Computed values

IGZO in P2/m, defect pair of Si at the Ga position and a vacant Ga site (Si_Ga–Va_Ga), Ga and Zn ordered in rows, charge -1, spin 1/2, about C1 symmetry, nucleus: O with 3 In at 2.09 to 2.11 Å, 3.17 Å from the atom with the most spin by HSE06 hybrid DFT (remark: this charge is never the stable one) -> principal ¹⁷O hyperfine value (smallest in size) -0.78 MHz, principal ¹⁷O hyperfine value (middle in size) -0.96 MHz, principal ¹⁷O hyperfine value (largest in size) -13.3 MHz, core-polarization part of the isotropic ¹⁷O hyperfine coupling 3.34 MHz